With ωB97M-V//ωB97X-D3(BJ), we obtain for gaseous SiCl(OH)3 (name: chlorotrihydroxysilane) (remark: the ion is at best metastable) a Si 3p contribution to the orbital occupied by the extra electron in the fragmented anion of 32 %, a Si 3s contribution to the orbital occupied by the extra electron in the fragmented anion of 28 %, an O 2p contribution to the orbital occupied by the extra electron in the fragmented anion of 24 %, a H 1s contribution to the orbital occupied by the extra electron in the fragmented anion of 4 %, a proportion of the fragmented anion's extra-electron orbital not accounted for by shells occupied in the isolated atoms of 7 % and a root-mean-square radius of the orbital occupied by the excess electron in the dissociated anion of 1.7 Å. Calculations on an O atom (bonded to 2 In and 1 Ga; to 3 In and 1 Ga without the defect; 1.75 Å from the defect) at an O vacancy (charge +2; the missing O was bonded to 1 In and 2 Ga; nearest metals Ga at 2.2 Å, In at 2.3 Å, Ga at 2.4 Å, Ga at 3.4 Å and Zn at 3.5 Å) in amorphous InGaZnO_x (In/Ga/Zn molar ratio 2/3/1) with LAK on r²SCAN geometries (remark: such values missed their lab check; a learned potential made the glass) yield a ¹⁷O quadrupole coupling constant (C_Q) of 4.76 MHz. Calculations on nitrogen incorporated in place of oxygen in a low-density amorphous InGaZnO4 network (mass density 4.75 g/cm³) (on a host O site, original nearest neighbours Ga (1.86 Å), Ga (1.89 Å) and In (2.23 Å)) with HSE06 (relaxed in HSE06) (remark: a learned potential made the glass; not checked against measurements, and a related check on crystals missed; one site in one model) yield a trap depth Ec − Et (0/-) of 1.29 eV and a trap level Et − Ev (0/-) of 1.43 eV. With r²SCAN+rVV10, we obtain for CNMe adsorbed on α-cristobalite SiO2(101) with 4.9 single silanols per nm² (molecular adsorption, coverage 0.61 nm⁻²) a net QTAIM charge of the adsorbate of 0.05 e and an adsorption-induced change in vacuum level, ΔE_vac of -0.25 eV. With RPBE, we obtain for an ordered alloy with aluminum at a site fraction x = 1/8 on the gallium sublattice of gallium arsenide (GaAs) [#216] (charge-neutral Ga7AlAs8 cell with F-43m symmetry, under [111] uniaxial tensile stress, remaining stresses zero) a σ_true (tension, ε = 1%) of 1.12 GPa, a σ_true (tension, ε = 2.5%) of 2.71 GPa, a σ_true (tension, ε = 5%) of 5.14 GPa, a σ_true (tension, ε = 7.5%) of 7.17 GPa, a σ_true (tension, ε = 10%) of 8.71 GPa and a σ_true (tension, ε = 12.5%) of 9.62 GPa. Calculations on adsorbed cyclo-C(CH2CH3)(O)CHCHCHCH on the (211) surface of rhodium with optB88-vdW//rev-vdW-DF2 (remark: the same calculation in rev-vdW-DF2 missed its lab check) yield a formation energy relative to CH4(g), H2O(g) and H2(g) of 5.46 eV. Calculations on the point defect C_{i} in beta-silicon nitride [#176] (μ_tot(q = +4) = 0 μB, μ_tot(q = +3) = 1 μB) with HISS (remark: an unsure charge correction; this method missed its lab check) yield a trap level Et − Ev (4+/3+) of 0.51 eV and a trap depth Ec − Et (4+/3+) of 6.12 eV. Calculations on the gas-phase dissociation CoCp(C2H4)2 → CoCp(C2H4) + C2H4 with ωB97M-V//ωB97X-D3(BJ) (remark: not checked against measurements; the double hybrid and the other functionals disagree) yield a bond dissociation energy (BDE) at 0 K of 0.41 eV. Calculations on a free-standing (001) film of 6 cation layers cut from polar orthorhombic (Pca21) Hf0.5Zr0.5O2 (polar axis c, Hf and Zr in alternate planes, 1×2 cell, with 2 × (OH⁻ added on the positive face and H⁺ added on the negative face), doped with 1 Ge for Hf per 53 Å² cell, dopants in the outermost cation layer at the polarization's positive face) with LDA on r²SCAN+rVV10 geometries (remark: not checked against measurements; sensitive to the arrangement of H) yield a vacuum-level step change ΔΔE_vac (doped minus undoped, positive minus negative side of the polarisation) of -0.04 eV. With RPBE, we obtain for atomic O adsorbed on bare TiN(100) (coverage 0.86 per nm²) (remark: the same calculation in r2SCAN+rVV10 missed its lab check; a bond of the surface opens) an adsorbate binding energy Eb (more negative = stronger binding) of -5.82 eV and an E_ads (vs. ½ O2) of -2.92 eV. Calculations on a C atom (bonded to 3 H and N; C-N 1.41 Å; one of 2 alike) of intact adsorbed SiMe2(NMe2)2 on Ru(0001)-p(2×2)-O (θ = 1/4, hcp sites) (adsorbed at a surface density of 0.99 × 10¹⁴ per cm²) with PBEsol ΔSCF on r²SCAN+rVV10 geometries (remark: its lab check passed, but had no case like this) yield a C 1s core-level binding energy relative to EF (calibrated against one experimental peak) of 285.10 eV. Calculations on the reaction CH3CHCH2* → CH3CHCH* + H* on Ir(111) with rev-vdW-DF2 (remark: this method missed its lab check) yield a forward activation barrier from the adsorbed reactant of 0.25 eV and a transition-state energy relative to the gas-phase reactant of -1.11 eV. With one-shot HSE06 on r²SCAN+rVV10 orbitals and geometries, we obtain for a free-standing (011) film of 6 cation layers cut from polar orthorhombic (Pca21) Hf0.5Zr0.5O2 (polar axis c, Hf and Zr in alternate planes, with 3 H2O taken up on each face and 1 × (H⁺ taken off on the positive face and H⁺ added on the negative face) per 37 Å² cell) (remark: not checked against measurements; some molecules are loosely bound and turn easily; sensitive to the arrangement of H; the k-mesh can miss a band edge) an ionisation potential at the positive polar surface of 7.26 eV, an ionization potential (IP) of the negative polar face of 7.56 eV, an EA (positive polar face) of 1.28 eV, a depth of the conduction band minimum below the vacuum level of the negative polar face of 1.58 eV and a calculated electronic band gap (counting any surface states) of 5.98 eV. Calculations on an O atom (bonded to 3 In and 1 Zn at 1.89 to 2.29 Å) in amorphous In-Ga-Zn oxide (In:Ga:Zn = 2:1:2) (defect-free, quenched sample 1) with LAK on r²SCAN geometries (remark: such values missed their lab check; a learned potential made the glass; the sign means little, as η is near 1) yield a ¹⁷O quadrupole coupling constant (C_Q) of -1.28 MHz. Calculations on the point defect Ta_{Hf} in baddeleyite-type hafnium oxide (μ_tot(q = +1) = 0 μB, μ_tot(q = 0) = 1 μB) with HISS (remark: such values missed their lab check) yield a ΔE_rel at q = +1, initial geometry q = 0 of 0.97 eV, a Huang-Rhys parameter for charge state +1, from the relaxed geometry of charge state 0 of 15, an accepting-mode phonon energy ħΩ for charge state +1, along the +1/0 configuration coordinate of 58 meV, a ΔE_rel at q = 0, initial geometry q = +1 of 0.96 eV, a Huang-Rhys parameter for charge state 0, from the relaxed geometry of charge state +1 of 16 and an accepting-mode phonon energy ħΩ for charge state 0, along the +1/0 configuration coordinate of 56 meV. Calculations on benzoic acid adsorbed on bare Cu(111) slab (0.88 nm² of surface per supercell) with transition-state theory on rev-vdW-DF2//r²SCAN+rVV10 (remark: this method missed its lab check on desorption) yield a kB T² d ln k_des/dT for molecular desorption at 250 °C of 0.58 eV, a log10(k_des/s⁻¹) for molecular desorption at 150 °C of 10.1, a log10(k_des/s⁻¹) for molecular desorption at 250 °C of 11.4, a log10(k_des/s⁻¹) for molecular desorption at 350 °C of 12.3 and a log10(k_des/s⁻¹) for molecular desorption at 450 °C of 12.9. With ωB97M-V//ωB97X-D3(BJ), we obtain for gas-phase fragmentation of the LaOBr⁻ anion to LaBr⁻ and atomic oxygen (remark: not checked against measurements) a ΔE of dissociation at 0 K of 7.67 eV. With DFT (r2SCAN), we obtain for a Zn atom (bonded to 5 O; 3.73 Å from the defect) at an O vacancy (charge +2; the missing O was bonded to 3 In and 1 Zn; nearest metals Zn at 2.1 Å, In at 2.4 Å, In at 2.6 Å, In at 2.7 Å and Zn at 2.8 Å) in amorphous InZnO_x (In/Zn = 1/1) (remark: such values missed their lab check; a learned potential made the glass) a ⁶⁷Zn NQCC (C_Q) of 20.2 MHz and an EFG asymmetry parameter η of 0.30. Calculations on tetragonal (P42/nmc) Hf0.5Zr0.5O2 with Sc on 12.5% of the cation sites and Ta on 12.5% of the cation sites (stress-free, one quasi-random Hf12Zr12Sc4Ta4O64 cell) with hybrid DFT (HSE06) (remark: not checked against measurements; the tetragonal cell is distorted, and is tetragonal only on average) yield a pseudocubic lattice parameter, shortest axis of 5.054 Å, a second-longest pseudocubic lattice parameter of 5.072 Å and a long-axis lattice parameter of the pseudocubic cell of 5.250 Å. Calculations on polar orthorhombic (Pca21) HfO2 with uncompensated vacancies on 3.12% of the O sites ((111) film at -2% biaxial strain, Hf32O62 cell) with r²SCAN+rVV10 (remark: not checked against measurements) yield a calculated electronic band gap (counting any defect levels) of 1.68 eV. Calculations on an interstitial Ga atom in hydrogenated amorphous carbon (a-C:H) containing 36 at.% H (net charge 0, mean of the cells) with HSE06 on r²SCAN geometries (remark: not checked against measurements; the glass is a bond-switching model; charge or spin leaves the guest in some cells; a lower path may be missing) yield a migration barrier over 10 Å from the lowest-energy site of 2.62 eV. Calculations on the reaction SiH4(g) + H* → SiH3* + H2(g) (exchange with a surface group; the molecule's Si atom gives one of its own H atoms to the leaving group, and takes the surface's) at a surface Ge atom on H-terminated Ge(001)-(2×1) (slab model with a 2.56 nm² lateral cell) with rev-vdW-DF2//r²SCAN+rVV10 (remark: not checked against measurements) yield a ΔE‡ (from the adsorbed state) of 2.29 eV, a transition-state energy relative to the separated reactants of 2.10 eV, a reverse barrier from the adsorbed products of 2.44 eV and an Ea,overall incl. desorption (largest energy increase from any state to a later one) of 2.29 eV. With ωB97M-V/SMD//B3LYP-D4 with no outer waters, we obtain for aqueous [In(CH4N2S)(H2O)5]³⁺ (octahedral, singlet, ligand bound by 1 S; ligand, in any protonation state: thiourea) a ligand S–In Wiberg bond order of 0.70 and a Wiberg bond index for In–O(aqua) of 0.30. With BEEF-vdW on rescaled rev-vdW-DF2 geometries, we obtain for one N atom filling a single Co vacancy 4.3 Å beneath the Co/Si-terminated (100) facet of CoSi (N displaced from the lattice site after relaxation) (remark: the same calculation in rev-vdW-DF2 missed its lab check on pure metals; the clean slab may be magnetic) a N-for-Co substitutional energy with μ(N) = E(NH3, gas) − (3/2)E(H2, gas) and μ(Co) = E(FM bulk Co) per atom of 4.16 eV.